Simulation summary

rhombohedral LiCa$_{2}$AgBr$_{6}$ (R3, no. 146), +4.5% uniaxial strain along [1-100], other dimensions held by PET-OMat-S (machine-learned potential) (remark: without LO-TO splitting) -> highest Γ-point phonon frequency 204 cm^-1
tetragonal ZrTiPt$_{2}$Si$_{2}$ (P-4m2, no. 115), -2.4% biaxial strain in the (100) plane by PBEsol (remark: doubtful) -> mean high-frequency relative permittivity 17.28, direction-averaged n(0) 4.157
CaZnTe2 (P-31m) by PBEsol -> mean atomic volume 27.5 A^3/atom
orthorhombic ZrV$_{3}$B$_{4}$ (Pmm2, no. 25) by r2SCAN -> mean atomic volume 10.1 A^3/atom
cubic Zr$_{4}$CO$_{3}$ (Pm-3m, no. 221) by RPA@r²SCAN -> formation energy -2.18 eV atom⁻¹
LuCuGa (P63/mmc) by r²SCAN+SOC -> density of states N(E) averaged over approximately E$_{F}$ ± 0.2 eV 0.448 states/eV per atom
orthorhombic ordered Mg$_{0.75}$Hg$_{0.25}$O (Pmm2, no. 25) by PBEsol -> theoretical E$_{g}$ 0.00 eV
monoclinic Zr$_{2}$CoSi$_{2}$ (C2/m, no. 12), -2% uniaxial strain along [100] by PBEsol -> lowest optical phonon frequency at Γ (imaginary shown as negative) 111.6 cm^-1